Sc<sub>5</sub>IrNi<sub>4</sub> [P4/mmm, #123] / vdW-DF2 / near-Fermi-level density of states (DOS, window half-width ≈ 0.2 eV) 0.640 states/eV per atom
MnPd<sub>14</sub>Au [P4/mmm, #123], neutral Au antisite on the Pd site (Au<sub>Pd</sub>) (site 3 of 5), 32-atom host supercell / HSE06 / near-Fermi-level density of states (DOS, window half-width ≈ 0.4 eV) 0.545 states/eV per atom / spin polarization near the Fermi level -58.31 % / net spin magnetization integrated over the cell 18.34 μB / largest local spin magnetic moment μ<sub>spin</sub> 4.470 μB
BaCaCoN<sub>2</sub> [C2/m, #12] / PET-OMat-S (machine-learned potential) / isotropic shear modulus μ (Hill approximation) 27.98 GPa / Young's modulus (Voigt–Reuss–Hill average) 71.98 GPa / ν (Hill average) 0.286 / speed of sound (longitudinal, polycrystalline) 4.540 km/s / speed of sound (shear waves, polycrystal) 2.485 km/s / Debye characteristic temperature from elastic data 307.2 K
Sc<sub>4</sub>InSnC<sub>2</sub> [P-6m2, #187], (11-20) slab, 8.3-Å-thick slab / PBEsol / near-Fermi-level density of states (DOS, window half-width ≈ 0.2 eV) 0.555 states/eV per atom
NaScIn2Cl6 [R3], neutral Sc-on-In antisite (site 1 of 2), 30-atom cell, from the pure elements / r2SCAN+rVV10 (remark: doubtful) / formation energy -0.6 eV
Mg<sub>3</sub>Zn<sub>5</sub>S<sub>5</sub>Te<sub>3</sub> [P3m1, #156], neutral Zn vacancy (V<sub>Zn</sub>) (site 3 of 5), 48-atom host supercell / r2SCAN / mean radial displacement of the defect's first coordination shell (positive outward) 0.203 Å / max. displacement of host atoms 0.308 Å
La<sub>3</sub>RuIn [P6<sub>3</sub>/mmc, #194] / r2SCAN+rVV10 / V/N 29 Å3/atom
Ga3AlB3N7 [R3m], O substituting for N (site 7 of 7), 14.3% O / r2SCAN / lattice parameter a 2.893 Å / c 51.70 Å / mean dopant–nearest-neighbour distance 1.452 Å / change in cell volume per atom 0.331 %
TiMo4S8Se2 [Cm], sheet, 1 layer / HSE03 (remark: doubtful) / VBM depth below vacuum 5.9 eV
CmO<sub>2</sub> [Fm-3m, #225], Ta dopant on a Cm site (Ta<sub>Cm</sub>), 1/8 substitution / HSE06 (remark: doubtful) / near-Fermi-level density of states (DOS, window half-width ≈ 0.4 eV) 0.132 states/eV per atom / spin polarization near the Fermi level 100 %
HfPtPdCu [I-4m2, #119], (100) slab, 9.9-Å-thick slab / r2SCAN / surface energy γ 2.2 J m-2
zircon-type hafnium silicate, W dopant on a Si site (W<sub>Si</sub>), 1/8 substitution / r2SCAN+rVV10 / calculated largest E<sub>g</sub> near the Fermi energy 3.212 eV / calculated HOMO-LUMO gap 1.258 eV; vs lab value: undoped HfSiO4 (amorphous): band gap 6.0 eV
TaPt<sub>3</sub>Ni [C2/c, #15], (001) slab, 6.7-Å-thick slab / HSE06 / work function Φ 5.1 eV
Ca2MgPt4Al3 [P-4m2], neutral Pt vacancy (site 3 of 3), 40-atom cell / BEEF-vdW / near-Fermi-level density of states (DOS, window half-width ≈ 0.4 eV) 0.448 states/eV per atom
Mn4FePtNi4 [P4mm], (110) surface, 8.2 Å film / HSE06 / calculated energy gap 0.0 eV
Ti<sub>3</sub>CoS<sub>6</sub> [R-3, #148], (11-20) slab, 5.7-Å-thick slab / HSE06 (remark: doubtful: it includes the strain energy of another functional's geometry) / surface energy γ 0.6 J m-2